At the r²SCAN+U level, Ba2MgMo4O22Se4 in P1, triclinic shows a spacing between the uppermost valence band and the next one of like spin of 0.09 eV and an absolute energy difference between the majority- and minority-spin VBMs of 1.47 eV.

According to DFT-r2SCAN, Ra2PbF6 in Immm has a nearest-neighbour Pb–F distance of 2.58 Å and a nearest-neighbour Ra–F distance of 2.74 Å.